Calculated properties

Within CCSD(T)//ωB97X-D3(BJ), dissociative electron ionisation of an isolated RuH2F molecule giving neutral RuHF, H⁺ and 2 outgoing electrons (remark: not checked against measurements; a species has a lower, rearranged form; a ground state's spin is unsure) is found to have a minimum energy thermochemically required for the reaction at 0 K of 15.89 eV.
A Ti monovacancy in anatase (titanium(IV) oxide) (q = 0, S = 1, approximate C1 symmetry) was studied in r²SCAN on HSE06 geometries (remark: such values missed their lab check; the state is in doubt; not corrected for spin contamination; values under 150 MHz may be the supercell's), where its D_SS equals 56181 MHz and its absolute value of the rhombic ZFS parameter E (spin-spin part) equals 116 MHz.
Within scalar-relativistic ωB97M-V, a free pair of neutral bromine and tungsten atoms (lowest electronic state obtained, classical binary collision, repulsive part of the potential only, energy in the centre-of-mass frame) (remark: not checked against measurements) is found to have a MTCS at 100 eV of 4.93 Å², a MTCS at 300 eV of 3.15 Å², a MTCS at 1000 eV of 1.76 Å² and a MTCS at 3000 eV of 0.982 Å².
Within r²SCAN+rVV10//rev-vdW-DF2, CH3NH adsorbed on Ni-terminated δ-Ni2Si(100) (axes b < a < c) (remark: the same calculation in rev-vdW-DF2 missed its lab check) is found to have a formation energy taking CH4(g), NH3(g) and H2(g) as reference states of 0.04 eV.
Within HSE06-D3(BJ)//r²SCAN+rVV10 with a ωB97M-V cluster correction, the reaction H(g) + Cl* → HCl(g) (abstraction by a radical) at a surface Si atom on Cl-terminated Si(111) (1.15 nm² simulation cell) (remark: r2SCAN+rVV10 missed its lab check on barriers) is found to have a barrier height referenced to the adsorbed state of 0.51 eV, a TS energy vs. separated reactants of 0.52 eV, a reverse barrier height with respect to the products in their adsorbed state of 1.12 eV and an overall reaction barrier, maximum energy rise from any state to a subsequent state, including product desorption of 0.52 eV.
An O atom (bonded to 2 In and 2 Zn; 3.26 Å from the defect) at an O vacancy (charge 0; the missing O was bonded to 3 In and 1 Zn; nearest metals In at 1.7 Å, In at 2.1 Å, Zn at 2.4 Å, In at 2.7 Å and Zn at 3.1 Å) in amorphous In-Ga-Zn oxide (In:Ga:Zn = 4:2:3) was studied in HSE06 on r²SCAN geometries (remark: such values missed their lab check; a learned potential made the glass; it may ionize in a larger cell), where its ¹⁷O C_Q equals 2.45 MHz.
the gas-phase reaction PH2(tBu) + NH3 → PH(tBu)(NH2) + H2 was studied in r²SCAN-D4//PBE0-D3(BJ) (remark: not checked against measurements), where its heat of reaction at 298 K (ΔH, negative if exothermic) equals 19.6 kJ/mol.
Within r²SCAN+rVV10//rev-vdW-DF2, SiH3 adsorbed on Mo(110) already carrying 1.7 (CH3)3CN adsorbates per square nanometre (periodic surface cell of 1.75 square nanometres) (remark: the same calculation in rev-vdW-DF2 missed its lab check on clean surfaces; an adsorbed state may be short-lived; the clean surface's cell may differ in width) is found to have a change in adsorption energy relative to the clean surface (positive = weaker binding) of -0.08 eV.
Within ωB97M-V//ωB97X-D3(BJ), gaseous phenol is found to have a vertical ionization potential of 8.54 eV and an IP_ad of 8.32 eV.
Within ωB97M-V//ωB97X-D3(BJ), the gas-phase dissociation Si(NHSiMe3)⁻ → Si + NHSiMe3⁻ (remark: not checked against measurements; a ground state's spin is unsure) is found to have a D(0 K) of 3.07 eV.
Within r²SCAN, an O atom (bonded to 2 In and 1 Zn; 2.98 Å from the defect) at interstitial H (charge +1; as a hydroxyl; nearest metals Zn at 2.4 Å, Zn at 2.4 Å, In at 2.7 Å, In at 2.7 Å and In at 2.7 Å) in low-density non-crystalline InGaZnO4 (mass density 5.24 g/cm³) (remark: not checked against measurements; a learned potential made the glass; without the cell's charged background, about 0.2 eV higher per unit of positive charge; with the core hole its sign may differ) is found to have an O 1s binding energy shift in the initial-state approximation, relative to the O mean in the pristine film of -0.49 eV and an initial-state contribution to the O 1s binding energy shift, referenced to the same atom with no defect present of -0.16 eV.
Within HSE06-D3(BJ)//r²SCAN+rVV10, the reaction YCl* + F* + HCl(g) → YCl2* + HF(g) at a top Y atom (originally bonded to 3 O and 3 F) on fluorinated bixbyite Y2O3(111), with 3.1 F per nm² (1.94 nm² cell) (remark: not checked against measurements; a state may be metastable) is found to have an energy change on ligand uptake of -0.11 eV.
Within ωB97M-V//ωB97X-D3(BJ), the dissociation of BH2(CO)⁻ into BH(CO) and H⁻ in the gas phase (remark: not checked against measurements) is found to have a D(0 K) of 4.18 eV.
Within r²SCAN with HSE06 band edges + a polaron self-interaction correction, Y replacing Al in ordered Ga0.125Al0.875N in Cm (chemically ordered alloy, host site 2a with 4-fold N coordination, d_avg = 1.90 Å, in the growth limit that most favors the defect, μ_Y = -2.62 eV and μ_Al = -1.96 eV vs. the elements) (remark: not converged with the cell's size; not checked against measurements) is found to have a defect formation energy ΔH_D,q (q = +1, E_F = E_V) of 1.70 eV.
Within LC-ωPBE-D3(BJ)/SMD//B3LYP-D4, the aqueous cleavage of the Ge-Ge bond of Ge(GeH3)(OH)2-GeH3 (a cluster model of germanium) by water (helped by F⁻) (3 extra explicit H2O, [etchant] = 1 M, direct route, no adduct) (remark: this method missed its lab check; in ωB97M-V/SMD it lies below a neighboring minimum, so is no barrier from that side) is found to have a Gibbs energy ΔG of transition state 2 (transfer of hydrogen) relative to the infinitely separated reactants at 25 °C of 130.2 kJ/mol.
Within r²SCAN on r²SCAN+rVV10 geometries, a surface Co atom (bonded to 9 Co, and to O of the adsorbate; level with the adsorbate-free surface's top heavy atom; one of 3 alike) beside the adsorbed product of the step MoOCl4 → MoOCl3* + Cl* on pristine cobalt (0001) substrate (surface coverage 1.19 nm⁻²) (remark: the product may have lower forms) is found to have a net Bader charge of the cobalt atom in the ground state of 0.20 e, a final-state Bader charge of Co, including the core-hole charge of 0.06 e, a Co atomic spin moment (ground state) of 1.82 μB and a Co atomic spin moment (core-hole state) of 0.50 μB.
Within r²SCAN, GaP (gallium monophosphide) in F-43m ([100] tensile deformation with full transverse and shear relaxation) is found to have a true stress at 15% elongation of 17.2 GPa, a true stress at 17.5% elongation of 19.9 GPa, a true stress at 20% elongation of 22.2 GPa, a true stress at 22.5% elongation of 24.3 GPa, a true stress at 25% elongation of 26.0 GPa and a true stress at 27.5% elongation of 27.2 GPa.
Within HSE06 (partly with r²SCAN force constants) + T-matrix and Boltzmann transport, B replacing Mg in rock-salt magnesium monoxide (q = +1, B relaxed off-site, no electron–phonon scattering, defect density 1e20 cm⁻³) (remark: the same calculation in r2SCAN missed its lab check on dopants that give free carriers) is found to have an average mass-only phonon-defect scattering rate at 2 THz of 0.027 ns⁻¹, an average mass-only phonon-defect scattering rate at 3 THz of 0.14 ns⁻¹, an average mass-only phonon-defect scattering rate at 4 THz of 0.43 ns⁻¹, an average mass-only phonon-defect scattering rate at 6 THz of 2.2 ns⁻¹, an average mass-only phonon-defect scattering rate at 8 THz of 9.2 ns⁻¹ and an average mass-only phonon-defect scattering rate at 12 THz of 15 ns⁻¹.
Within r²SCAN+rVV10, the reaction Si-CH3 + H2 → Si-H + CH4 of one molecule with one Si-CH3 bond in hydrogenated amorphous SiCN with 39 atomic percent hydrogen (simulated as Si36N22C28H54) (at one 1.88 Å bond picked as typical, with the attacked Si bonded to 4 C, and the leaving C to 3 H and 1 Si at angles of 107°, 113° and 115° to the bond, at the transition state) (remark: the glass is a bond-switching model; other bonds change too) is found to have a q_Bader(attacked Si) of 2.79 e, a Bader effective charge of the departing C atom of -0.49 e, a Bader effective charge of the attacking H atom from the molecule of -0.46 e and a net Bader charge on the transferring H of 0.09 e.
Within rev-vdW-DF2//r²SCAN+rVV10, a rearranged F-bearing amorphous HfO2 surface in which 0.8 O atoms per nm² have each been replaced by 2 F (in-plane supercell area: 1.20 nm2) (remark: one patch of a glass that a learned potential made) is found to have a vacuum level shift relative to the unmodified surface, referenced to the electrostatic potential deep in the slab of -0.25 eV.
Within PBEsol on HSE06 geometries, Al replacing Ga next to a native O interstitial in beta-gallium sesquioxide in C2/m (charge +1, spin 1/2, on the Ga site with 6 O at a mean 2.00 Å, about C1 symmetry, nucleus: Al with 6 O at 1.84 to 1.98 Å, part of the defect, 1.91 Å from the atom with the most spin) is found to have a ²⁷Al nuclear quadrupole coupling constant (NQCC) of -2.73 MHz and a Voronoi spin population of the atom of 0.001 electrons.
The reaction Mo(C6H6)2 → C12H11Mo* + H* (by C-H scission) at a full inhibitor layer of bis(dimethylamino)dimethylsilane (bound by SiMe2(NMe2)2 → SiC4H12N* + C2H6N*; 1.3 per nm²) on clean (110) surface of tungsten (1.48 nm² supercell, gas pressure 10 Pa) was studied in transition-state theory on r²SCAN+rVV10 (remark: not checked against measurements; a structure isn't fully relaxed; the inhibitors move aside, over an unknown barrier; with estimated vibrations), where its log10 of the reactive uptake coefficient at 250 °C equals -6.8.
Lu2CoGa8 in P4/mmm (relaxed using the r2SCAN functional) was studied in HSE, where its average carrier speed at the Fermi level equals 9.01 ×10⁵ m/s.
a stack of α-In2Se3-type Ga2Se3 (fourfold side up), α-In2Se3-type Ga2Se3 (fourfold side down) and α-In2Se3-type Ga2Se3 (fourfold side down) (bottom to top) in AcBbA BaAcB AbBcA stacking (atomic planes listed from the bottom, A/B/C for anions and a/b/c for cations) was studied in optB86b-vdW (remark: not checked against measurements; rough, as the gap is nearly or fully closed), where its valence band edge E_v relative to the vacuum above the top surface equals -6.142 eV and its CBM energy referenced to the top-surface vacuum level equals -6.141 eV.